Simulation summary

1. tetragonal potassium chromium arsenide (KCrAs) (P4/nmm): r²SCAN total magnetic moment per atom 0.0 μ_B/atom
2. rhombohedral bismuth magnesium hafnium oxide (Bi₂MgHfO₆) (R3): r²SCAN total magnetic moment per atom 0.0 μ_B/atom
3. trigonal Ni₄B₃N₃ (P3m1): r²SCAN total magnetic moment per atom 0.3 μ_B/atom
4. tetragonal yttrium copper beryllium silicide (YCuBeSi₂) (I4̄m2): GGA-PBE total magnetic moment per atom 0.0 μ_B/atom
5. half-Heusler TaIrSn: PBE0 total magnetic moment per atom 0.0 μ_B/atom
6. monoclinic cesium silver oxide (Cs₂AgO) (C2/m): r²SCAN total magnetic moment per atom 0.0 μ_B/atom
7. tetragonal calcium cobalt germanide (CaCoGe) (P4/nmm): r²SCAN total magnetic moment per atom 0.0 μ_B/atom
8. tetragonal potassium tantalum tungsten nitride (KTaWN₄) (I4̄): r2SCAN+rVV10 total magnetic moment per atom 0.0 μ_B/atom
9. tetragonal rubidium cobalt oxide (RbCoO₂) (I4̄2d): r²SCAN total magnetic moment per atom 0.0 μ_B/atom
10. orthorhombic lithium magnesium chloride (Li₂MgCl₄) (Imma): GGA-PBE total magnetic moment per atom 0.0 μ_B/atom
11. tetragonal Li₅Cl₂F₃ (P4/nmm): r²SCAN total magnetic moment per atom 0.0 μ_B/atom
12. rock-salt ZrN (Fm-3m): HSE total magnetic moment per atom 0.0 μ_B/atom
13. Nb9Se (Cmcm): r2SCAN+rVV10 total magnetic moment per atom 0.0 μ_B/atom
14. tetragonal cesium cadmium gold telluride (CsCd₃AuTe₄) (I4̄m2): r2SCAN+rVV10 total magnetic moment per atom 0.0 μ_B/atom
15. orthorhombic CuZnBS₃ (C222₁): HSEsol total magnetic moment per atom 0.0 μ_B/atom
16. CdI2-type iron(II) iodide: r2SCAN+U+rVV10 total magnetic moment per atom 0.0 μ_B/atom
17. orthorhombic ordered DyOI₀.₅Br₀.₅ (Pmma): GGA-PBE (remark: 4f moments left out) total magnetic moment per atom 0.0 μ_B/atom
18. orthorhombic sodium orthosilicate (Cmcm): HSE total magnetic moment per atom 0.0 μ_B/atom
19. rhombohedral manganese neptunium fluoride (MnNpF₆) (R3̄): r2SCAN+U total magnetic moment per atom 1.0 μ_B/atom
20. rhombohedral potassium lithium beryllium fluoride (K₃Li₂Be₆F₁₇) (R3̄): r2SCAN+rVV10 total magnetic moment per atom 0.0 μ_B/atom
21. orthorhombic lanthanum palladium germanide (LaPdGe₂) (Cmcm): r²SCAN total magnetic moment per atom 0.0 μ_B/atom
22. hexagonal titanium carbide (P6₃/mmc): r²SCAN total magnetic moment per atom 0.0 μ_B/atom
23. K6Hg5O8 (C2/m): r²SCAN total magnetic moment per atom 0.0 μ_B/atom
24. orthorhombic potassium arsenide (K₂As₃) (Fmmm): r2SCAN+rVV10 total magnetic moment per atom 0.0 μ_B/atom
25. tetragonal potassium uranium oxide (K₃U₄O₁₃) (I4/mmm): r²SCAN total magnetic moment per atom 0.0 μ_B/atom
26. Ra2MnCl6 (Fm-3m): r2SCAN+U total magnetic moment per atom 0.0 μ_B/atom
27. hexagonal lithium monoboride (P6₃/mmc): GGA-PBE total magnetic moment per atom 0.0 μ_B/atom
28. ThHfTi2O8 (I-4): r²SCAN total magnetic moment per atom 0.0 μ_B/atom
29. tetragonal intermetallic CsAuHg (P4/nmm): r2SCANh total magnetic moment per atom 0.0 μ_B/atom
30. rhombohedral Th₂AsI₂ (R3̄m): r2SCAN+rVV10 total magnetic moment per atom 0.0 μ_B/atom
31. orthorhombic yttrium scandium iridium boride (YScIr₄B₄) (F222): r²SCAN total magnetic moment per atom 0.0 μ_B/atom
32. rhombohedral PH₃Cl₂ (R3̄m): r2SCAN+D4 total magnetic moment per atom 0.0 μ_B/atom